Calculations on Y3CO in Fddd (spin-orbit: if heavy) with linear response in r2SCAN yield an electron-phonon coupling constant λ of 0.33.
With r²SCAN, we obtain for LaAlN2 in Pna21, orthorhombic a r2SCAN high-frequency relative permittivity of 6.32.
Calculations on SrAg6Al4Ge2O12 in Cm, monoclinic with r²SCAN yield an energy width ΔE of the transparent range above the lowest plasmon resonance of 1.12 eV, a width of the hyperbolic energy window of 1.71 eV, a CIE 1976 a,b chroma of 35, a L* colour parameter of 50, a CIE a* of 32 and a CIELAB yellow-blue coordinate b* of 14.
With r2SCAN+rVV10, we obtain for ZnIn2GeN4 in Pmn21, orthorhombic a G of 72 GPa and a modulus of elasticity in tension of 188 GPa.
Calculations on Sb3AsO6 in P213 with HSE yield a formation energy of -1.21 eV per atom.
Calculations on RbPd2S3 in R-3m with r2SCAN+rVV10 yield a G of 16 GPa and a modulus of elasticity in tension of 42 GPa.
Calculations on In4S3 in P42/m, tetragonal with r²SCAN yield a net magnetic moment μ of 0.00 μ_B/atom.
Calculations on Ba3Ni2 in P-6m2 (element: Ni) with r2SCAN, with a core hole yield a site-averaged nickel 2p3/2 XPS binding energy calculated with a core hole of 852.03 eV and a ΔEB of Ni 2p3/2 (max − min over sites) of 0.01 eV.
Calculations on Zr3TaO3NS4 in P21 with r2SCAN with the gap of HSE06, with independent particles yield a n_max at 532 nm of 2.97.
With r²SCAN, we obtain for HfZr3N4 in P-3m1 a G of 182 GPa and a modulus of elasticity in tension of 442 GPa.
With HSE, we obtain for ZrO(O2) in P21/m a calculated band gap Eg of 5.29 eV.
Calculations on CsYZnS3 in Cmcm, orthorhombic with r2SCAN+rVV10 yield a volume per atom of 26.7 Å³ per atom.
With r²SCAN, we obtain for MgCu2Zn in Fm-3m a bulk modulus of 103 GPa.
With PBE0, we obtain for NaScTi2O6 in R-3, rhombohedral a high-frequency dielectric constant ε∞ of 3.53, a frequency of the lowest Γ-point optical mode of 117 cm⁻¹ and a highest Γ-point phonon frequency including LO–TO splitting of 792 cm⁻¹.
Calculations on CaSn4Te5 in P4/mmm, tetragonal with r2SCAN+rVV10 yield a net magnetic moment μ of 0.00 μ_B/atom.
Calculations on MnBe in Pm-3m, cubic with GGA-PBEsol yield a G of 100 GPa and a modulus of elasticity in tension of 250 GPa.
With PBEsol with the gap of HSE06, with independent particles, we obtain for zincblende magnesium selenide (gap: HSE06, wavelength: 193, period: 100, width: 30, height: 150) a refractive index n of the film at 193 nm of 2.94 and a k_film(193 nm) of 2.00.
Calculations on the (2-1-13) facet of BaSr3In6Ga2Ge15 in R3, rhombohedral with r²SCAN (remark: perhaps lowered by a distortion) yield a surface energy σ of 0.71 J/m2.
Calculations on Hf8C5 in R-3m, rhombohedral with r²SCAN yield a volume per atom of 15.2 Å³ per atom.
With r2SCAN, with independent particles, we obtain for W2ReC3 in P63/mmc, hexagonal a k_film(365 nm) of 2.29 and a refractive index n of the film at 365 nm of 3.28.
With r²SCAN, we obtain for PbTeO3 in P41 (temperature: 300) a lattice thermal conductivity along the most conductive direction at 300 K (BTE, r2SCAN) of 0.75 W/m·K, a mean κ_lat at 300 K with no phonon–isotope scattering (r2SCAN phonon BTE) of 0.71 W/m·K, a four-phonon contribution to the total scattering rate of heat-carrying phonons at 300 K (BTE, r2SCAN) of 20.4 %, a MFP below which phonons contribute 50% of κ_lat at 300 K (r²SCAN, BTE) of 8.1 nm, a phononic thermal conductivity κph parallel to the crystallographic a axis at 300 K from the BTE at the r2SCAN level of 0.69 W/m·K and a component of the lattice thermal conductivity tensor along b at 300 K (DFT-r2SCAN, BTE) of 0.69 W/m·K.
Calculations on Cs2NaP3O9 in R3, rhombohedral with r²SCAN yield a mass per unit volume of 3.34 g/cm³, an energy above the lowest-energy combination of other phases of 25 meV per atom and an energy of cohesion of 4.96 eV per atom.
With r2SCANh, we obtain for thallium metaniobate in Fd-3m, cubic a formation energy of -2.32 eV per atom.
With r2SCAN+rVV10, we obtain for gallium bismide in Pbcm, orthorhombic a volume per atom of 26.9 Å³ per atom.